DFT results

Formula  Space group  Method  Result
Cs$_3$LaNd$_2$Se$_6$ (cesium lanthanum neodymium selenide)  C2/m  r2SCAN+rVV10 shifted to the HSE06 gap  refractive index at 589 nm normal to the ab plane 2.34; refractive index n$_b$ at 589 nm 2.46; refractive index along the a axis at 589 nm 2.46
C$_2$H$_{18}$N$_8$O$_8$P$_2$  P-1  r2SCAN+rVV10 shifted to the HSE06 gap  refractive index at 589 nm in a direction 7° from the b axis 1.51; RI at 589 nm (33° from the c axis) 1.61; refractive index at 589 nm for light polarized at 24° to a 1.64
K$_4$Ba$_2$SnP$_4$ (potassium barium tin phosphide)  Cc  r2SCAN+rVV10 shifted to the HSE06 gap  refractive index at 589 nm for light polarized at 7° to a 2.82; refractive index at 589 nm approximately along c* 2.91; refractive index n$_b$ at 589 nm 2.93
MnScSe$_3$ (manganese scandium selenide)  C2/m  r2SCAN shifted to the HSE06 gap  refractive index n$_b$ at 589 nm 2.80; RI at 589 nm (44° from the c axis) 3.12; refractive index at 589 nm for light polarized at 21° to a 3.12
Cs$_3$KIn$_2$Br$_6$ (cesium potassium indium bromide)  C2/m  r2SCAN+rVV10 shifted to the HSE06 gap  RI at 589 nm (15° from the c axis) 1.91; refractive index at 589 nm for light polarized at 11° to a 1.93; refractive index n$_b$ at 589 nm 1.96
BaAsS$_3$  P2$_1$/c  r2SCAN+rVV10 shifted to the HSE06 gap  refractive index n$_b$ at 589 nm 2.40; refractive index (589 nm, nearly ⊥ bc plane) 2.43; RI at 589 nm (9° from the c axis) 2.46
CuNbN2  R-3m  r2SCAN shifted to the HSE06 gap  ordinary refractive index at 589 nm 4.61; RI at 589 nm (along c) 3.75
Sr$_3$PaV$_2$O$_9$ (strontium protactinium vanadium oxide)  P1  r2SCAN+U shifted to the HSE06 gap  refractive index at 589 nm for light polarized at 31° to a 1.94; RI at 589 nm (31° from the c axis) 2.09; principal refractive index at 589 nm approximately along b* 2.61